- the intermediate in the aqueous cleavage of the B-N bond of B(OH)2-NHSiH3 (a cluster model of SiBN) by HF with H3O⁺, 3 further explicit waters, etchant at 1 mol/L, its parts already together, associative path; at this point: adduct: B3LYP-D4/C-PCM distance between the central B and the leaving N 1.615 Å, B–F distance to the incoming group 1.423 Å, angle subtended at the central atom by the added group and the leaving group 106 deg
- Pt(MeCp)(CH3)3 adsorbed on Pt(111): rev-vdW-DF2 (remark: this method missed its lab check on binding energies) harmonic free energy of adsorption at 10 Pa and 200 °C -0.03 eV, harmonic free energy of adsorption at 10 Pa and 300 °C 0.27 eV, harmonic free energy of adsorption at 10 Pa and 400 °C 0.57 eV
- Al(N(CH3)2)(CH3)2 adsorbed on Mo(111): rev-vdW-DF2 ΔE_ZPE upon adsorption -0.01 eV, net atoms-in-molecules (AIM) charge of the adsorbate -0.25 e, work function change upon adsorption at one adsorbate per 1.2 nm² -0.68 eV, highest harmonic vibrational frequency of the adsorbate 2977 cm-1
- InGaZnO4 with an amorphous structure, O atom (neighbours Ga at 1.85 Å (which has 4 O), Zn at 2.00 Å (4 O), In at 2.09 Å (6 O), Zn at 2.14 Å (5 O); 2.42 Å from the defect) at interstitial H (charge -1; as H on metal; nearest metals Zn at 1.6 Å, Zn at 1.7 Å, Ga at 2.5 Å, Ga at 2.8 Å and In at 3.5 Å): LAK ΔSCF on r2SCAN geometries (remark: not checked against measurements; a learned potential made the glass; usually not the lowest form at this charge; includes a lasting rearrangement of the glass; without the cell's charged background, about 0.2 eV higher per unit of positive charge) core-electron binding energy shift ΔCEBE of O 1s from the O mean in the defect-free film -0.12 eV
- Si0.5Ge0.5(100), with OH on each dimer's Si and H on its Ge, on alternate sides of the row, after replacing 2.4 OH per nm² by Cl, surface area of 1.23 nm² per cell: r2SCAN+rVV10 (remark: one random arrangement of the alloy; this method missed its lab check on level shifts) modification-induced vacuum level shift, measured against the potential deep inside the slab 0.70 eV
- amorphous Al2O3 with 7.2 OH/nm², reaction [C2H3O2]* + Mo(MeCp)(CO)2(NO) → [C2H3O2]Mo(MeCp)(CO)(NO)* + CO (Mo(MeCp)(CO)2(NO) = dicarbonyl(methylcyclopentadienyl)(nitrosyl)molybdenum) at a full inhibitor layer of acetic acid (bound by AcOH + OH* → C2H3O2* + H2O; 5.4 per nm²), A = 1.11 nm² per cell: HSE06-D3(BJ)//r2SCAN+rVV10 (remark: not checked against measurements; one patch of a glass that a learned potential made; the reference layer relaxed to a lower form; the slab has a lower form) reaction energy from the separated reactants to the adsorbed products 0.68 eV, ΔE_rxn (separated reactants → separated products) 0.76 eV
- hydrogen interstitial close to the amorphous Hf0.5Zr0.5O2/amorphous SiO2 interface, distance to interface 1 = 0.1 Å, in a-Hf0.5Zr0.5O2, CN(O) = 1 at q = +1, CN(Hf) = 1 at q = -1: TASK (remark: one site in one model; a metastable level in HSE06; includes a wider rearrangement of the stack; not converged with the cell's size; the same calculation in HSE06 missed its lab check) (0/-1) charge transition level above the a-Hf0.5Zr0.5O2 VBM 1.42 eV
- a-In–Ga–Zn–O with cation ratio In:Ga:Zn = 1:1:4, O atom (bonded to 1 In and 4 Zn; to 4 Zn without the defect; 3.32 Å from the defect) at an O vacancy (charge +2; the missing O was bonded to 2 Ga and 1 Zn; nearest metals Zn at 2.6 Å, Ga at 3.0 Å, Zn at 3.1 Å, Ga at 3.1 Å and In at 3.1 Å): HSE06 on r2SCAN geometries (remark: such values missed their lab check; a learned potential made the glass; includes a lasting rearrangement of the glass) electric quadrupole coupling constant C_Q of the O-17 nucleus 2.66 MHz
- interstitial hydrogen in amorphous indium gallium zinc oxide (In:Ga:Zn = 2:1:3), sample average: r2SCAN (remark: a learned potential made the glass; not checked against measurements; the RPA puts such levels lower in energy) E_CBM − ε(+1/-1) for the lowest-energy site at each q (hydride only at q = -1) -1.12 eV
- gaseous SiHMe⁻, doublet, anion of: hydrido(methyl)silicon: ωB97X-D3(BJ) energy of zero-point vibrations 1.126 eV, lowest harmonic vibrational wavenumber 222 cm-1, maximum harmonic wavenumber ν̃_max 3081 cm-1
- substitutional rhenium on an tungsten site in a-WN, avg. over sites: r2SCAN (remark: not checked against measurements; a learned potential made the glass; some hops don't start from their lowest state; sites were chosen for an easy hop of the host's atom) binding energy to a neighboring W vacancy (positive = attractive) -0.03 eV, migration barrier into a neighboring W vacancy 1.24 eV, difference in vacancy-mediated diffusion activation energy from W self-diffusion, taken as barrier difference less vacancy binding energy 0.01 eV
- a free-standing (111) film of 8 cation layers cut from polar orthorhombic (Pca21) ZrO2, polar axis c, with 4 × (O replaced by 2 F) on each face per 46 Å² cell: r2SCAN+rVV10 (remark: not checked against measurements) cation layer 7–8 spacing (numbering from the +P face) 3.250 Å
- oxygen interstitial close to the amorphous Al2O3/amorphous InGa3Zn2O8 interface, 6.4 Å into the amorphous InGa3Zn2O8 from interface 2, bonded to 1 O at charge +2, bonded to 1 Ga + 2 In + 1 Zn at charge -2: HSE06 (remark: one site in one model; the glass itself may hold the carrier; this method missed its lab check; includes rebonding) optical (vertical) transition level ε_opt(+2→+1) with respect to the valence band maximum of amorphous InGa3Zn2O8 2.91 eV, reorganisation energy released in charge state +1 after vertical charge transition from +2 1.97 eV, configuration coordinate displacement ΔQ for the +2/+1 transition 8.1 amu^½ Å
- Ir (space group Fm-3m), C-H pair (interstitial C and interstitial H), 108-site supercell, 2.88 Å apart, sharing 2 host neighbours, C beside 6 Ir, H beside 6 Ir: r2SCAN (remark: not checked against measurements) E_b (positive if bound) -0.025 eV
- polar orthorhombic (Pca21) ZrO2 with Mg on 3.12% of the cation sites and compensating vacancies on 1.56% of the O sites, clamped to the polar phase's (111) plane at +2% biaxial strain, in its own lowest orientation, one quasi-random Zr31MgO63 cell: HSE06 on r2SCAN+rVV10 geometries (remark: not checked against measurements) energy relative to the polar o-phase (Pca2_1) film 0.0 meV per formula unit
- the fourth transition state in the aqueous cleavage of the Si-N bond of Si(NH2)(OH)2-NHSiH3 (a cluster model of silicon nitride) by water (helped by H3PO4), 3 further explicit waters, etchant at 1 mol/L, associative path; at this point: Si-N breaks: B3LYP-D4/C-PCM distance between the central Si and the leaving N 2.656 Å, imaginary frequency magnitude 33 cm-1
- SiN adsorbed on Si-terminated tetragonal MoSi2(112): rev-vdW-DF2 (remark: the surface itself rearranges) net atoms-in-molecules (AIM) charge of the adsorbate -1.42 e, work function change upon adsorption at one adsorbate per 1.24 nm² 0.08 eV, highest harmonic vibrational frequency of the adsorbate 651 cm-1
- gas-phase dissociative electron attachment e⁻ + tBuI → CH3CICH3⁻ + CH3, parent molecule: tert-butyl iodide: PBE0-D3(BJ)//ωB97X-D3(BJ) (remark: not checked against measurements) thermodynamic energy threshold E_thr at 0 K 2.84 eV
- monoclinic HfO2(010) between W(110) electrodes with 5.6 more O per nm², Hf atom (bonded to 7 O at 2.00 to 2.30 Å; bonded to the added O; 2.7 Å into the monoclinic HfO2(010) from the electrode's outer plane) at interstitial O (1.5 Å into the monoclinic HfO2(010) from the electrode's outer plane) in a stack: LAK ΔSCF on r2SCAN geometries (remark: atoms' shifts narrowly missed their lab check; one small model of the interface; a final state screened by an electron from the metal, up to 1 eV under the poorly screened one; the oxide's binding energies are probably too high) Hf 4f chemical shift with respect to HfF4 vapour (solid's binding energy from the Fermi level, vapour's from the vacuum level) -8.97 eV
- gaseous InH(NH3)⁺, doublet, cation of: amminehydridoindium: ωB97X-D3(BJ) q_Hirshfeld(In) 0.70 e, Hirshfeld charge q of the H atom bonded only to the central In -0.05 e, Hirshfeld ligand charge q(NH₃) 0.34 e, In Hirshfeld spin population 0.71, Hirshfeld atomic spin population of the lone hydrogen atom on the central indium 0.23, Hirshfeld spin population on coordinated ammonia 0.06
- a-In–Ga–Zn–O with cation ratio In:Ga:Zn = 3:2:1, In atom (neighbours O at 2.05, 2.07, 2.11, 2.18, 2.58 and 2.58 Å; nearest metal In at 3.32 Å; 3.31 Å from the defect) at interstitial H (charge 0; as H on metal; nearest metals Zn at 1.7 Å, Zn at 2.3 Å, Ga at 2.9 Å, Ga at 3.2 Å and Ga at 3.3 Å): HSE06 on r2SCAN geometries (remark: a learned potential made the glass; the structure isn't a minimum in HSE06; this form is never the stable one in HSE06) s-like net spin within the atom's PAW radius -0.001 electrons, p-electron spin moment of the atom within its PAW sphere -0.001 electrons, on-site d spin population (PAW sphere) 0.000 electrons
- solid Hf(C6H7N2)2(NMe2)2 (C6H7N2 has SMILES CN=c1cccc[n-]1), molecular crystal, space group Fdd2, 2 formula units per primitive cell, hypothetical packing copied from the Ti analogue: rev-vdW-DF2 ρ 1.746 g/cm^3, minimum lattice parameter, min(a, b, c) 8.665 Å, intermediate lattice parameter 13.495 Å, greatest of the three unit-cell edge lengths 31.297 Å
- germanium, substitutional Co atom, total spin moment of 2 μB in the -1 charge state and 3 μB in the -2 charge state: DD-r2SCAN (remark: depends on the cell's size; this level is far from its measurements) configuration coordinate displacement ΔQ for the -1/-2 transition 1.13 amu^½ Å, max. atomic displacement, -1/-2 0.04 Å
- Al(N(CH3)2)(Me-amd) adsorbed on Al/Ni-terminated NiAl(110), Me-amd: N,N'-dimethylacetamidinate: rev-vdW-DF2 (remark: this method missed its lab check) formation energy referenced to solid Al and gas-phase CH4, NH3 and H2 2.88 eV